{"formula": "H(ads) on Al₃Ti(110) (Al termination, N(CH₃)₂ precoverage 3.6 nm⁻²)", "case": "lateral cell area: 1.4 nm²", "xc": "rev-vdW-DF2", "nearest surface Al distance from adsorbate H [Å]": 1.77, "nearest surface Ti distance from adsorbate H [Å]": 1.86}